Simulation summary

rhombohedral CHf3N in #160 was studied in hybrid DFT (HSE06), where its density of states within about 0.2 eV of the Fermi energy equals 0.410 states/eV per atom.
trigonal MoReS6Ti in #156 was studied in DFT (LDA), where its density of states within about 0.2 eV of the Fermi energy equals 0.496 states/eV per atom and its maximum local spin moment equals 0.000 μ_B.
tetragonal OSb2Sr4 in #107 (uniaxial [001] strain of -2%) was studied in hybrid DFT (HSE06), where its calculated band-gap energy equals 1.48 eV.
rhombohedral AsCaClMg in #166 was studied in rVV10, where its single-crystal elastic constant C13 equals 27.18 GPa, its single-crystal elastic constant C33 equals 31.97 GPa, its single-crystal elastic constant C44 equals 28.29 GPa and its Hill-averaged Poisson ratio equals 0.256.
tetragonal lead diselenide in #140 was studied in DFT (LDA), where its volume equals 25.5 A^3/atom.
monoclinic Cd3GaIn2Sr2Zn2 in #5 was studied in OFR2, where its volume equals 23.8 A^3/atom.
orthorhombic Bi2Ca2Cd in #36 was studied in DFT (r2SCAN), where its polycrystalline transverse sound velocity equals 1.722 km/s and its θ_D from the mean sound velocity equals 180.2 K.
rhombohedral BaMgTe2 in #166 was studied in hybrid DFT (HSE06), where its formation enthalpy equals -1.43 eV per atom.
Within DFT-PBEsol, TiMo2CN2 in I4mm is found to have an out-of-plane (c-axis) ρλ product of 51.49 10⁻¹⁶ Ω m².
MgCdZnO3 in P-3m1 (-3% uniaxial strain along [0001]) was studied in DFT-PBEsol, where its softest optical mode frequency at q = 0 (negative if unstable) equals 62.54 1/cm.
rhombohedral Pb3SSnTe3 in #160 was studied in MS2, where its orientationally averaged effective hole mass (harmonic average) equals 0.118 m0.
Within DFT-PBEsol, tetragonal PdPtTi2 in #123 is found to have a volume of 14.9 A^3/atom.
Within SevenNet-l3i5 (machine-learned potential), monoclinic CdORb2Se2Zn in #8 is found to have a Voigt–Reuss–Hill shear modulus of 11.82 GPa, a VRH Young's modulus of 30.12 GPa, a maximum zone-centre vibrational frequency of the computational cell of 559.9 1/cm, a Hill-averaged Poisson ratio of 0.274, a v_L (polycrystal) of 2.876 km/s and a polycrystalline transverse sound velocity of 1.605 km/s.
β-Si3N4 in P63/m (-0.75% uniaxial strain along [11-20]) was studied in DFT (r2SCAN), where its elastic strain energy equals 0.624 meV per atom and its uniaxial tensile stress (negative in compression) equals -2.553 GPa.
monoclinic AuCl2HNa4 in #10 was studied in PBEsol+D3, where its volume equals 21.1 A^3/atom.
Within r2SCAN-L, tetragonal Ru3Zr5 in #123 (uniaxial [110] strain of -2.25%) is found to have a density of states within about 0.2 eV of the Fermi energy of 0.685 states/eV per atom, an elastic strain energy of 4.953 meV per atom and a uniaxial tensile stress (negative in compression) of -3.620 GPa.
tetragonal GaNRuSr2 in #123 was studied in DFT (r2SCAN), where its out-of-plane (c-axis) ρλ product equals 14.91 10⁻¹⁶ Ω m².
rhombohedral CuLaPdZn in #160 (-1.2% biaxial strain parallel to (11-20)) was studied in DFT (r2SCAN) (remark: without LO-TO splitting), where its highest optical phonon frequency at Γ equals 205 1/cm.
tetragonal Al2GaMn in #139 was studied in PBEsol+DMFT, where its long-time d-shell moment in the paramagnet (maximum over sites) equals 1.957 μ_B and its maximum equal-time d-shell moment equals 2.577 μ_B.
monoclinic Cl6CsLi4Rb in #12 was studied in SOGGA, where its calculated minimum vertical band gap equals 5.087 eV.
tetragonal AgAuSc in #107 (uniaxial [110] strain of +2%) was studied in DFT (r2SCAN), where its softest optical mode frequency at q = 0 (negative if unstable) equals 97.48 1/cm.
Within DFT (r2SCAN), cubic Ce3GaN in #221 is found to have a magnetization M of 0.54 μ_B/atom.
monoclinic Be2Br6CsK in #8 (+1.5% biaxial strain parallel to (100)) was studied in hybrid DFT (HSE06), where its calculated band-gap energy equals 5.56 eV.
monoclinic CdHgSeTe in #6 (uniaxial [001] strain of -0.8%) was studied in DFT-PBEsol, where its volume equals 31.3 A^3/atom.
Within DFT-PBEsol, monoclinic AlInN4Sc2 in #10 is found to have a conduction-band effective mass of 0.49 m0.
Within CAM-B3LYP, tetragonal silver zinc tin sulfide in #121 (remark: without LO-TO splitting) is found to have a highest optical phonon frequency at Γ of 350 1/cm.
Within DFT-PBEsol, trigonal Al4AsPSb2 in #156 is found to have a polycrystalline transverse sound velocity of 2.950 km/s and a θ_D from the mean sound velocity of 333.7 K.
Within MACE-MPA-0 (machine-learned potential), hexagonal CaCuP in #194 (remark: without LO-TO splitting) is found to have a highest optical phonon frequency at Γ of 290 1/cm.
monoclinic Cs2H5Li3 in #12 was studied in r2SCAN+D4, where its one-third of the trace of the high-frequency dielectric tensor equals 3.191 and its mean long-wavelength refractive index equals 1.786.
rhombohedral CuPd2Sn4 in #166 (+1.8% [0001]/[1-100] shear strain) was studied in PET-OMAD-S (machine-learned potential), where its elastic strain energy equals 0.748 meV per atom and its shearing stress equals 0.648 GPa.
Within hybrid DFT (HSE06), monoclinic Al2As5BGaIn in #8 (+1% biaxial strain parallel to (001)) is found to have a softest optical mode frequency at q = 0 (negative if unstable) of 57.90 1/cm.
Within rev-vdW-DF2, CGeTi2 MAX phase in #194 is found to have a volume of 13.4 A^3/atom.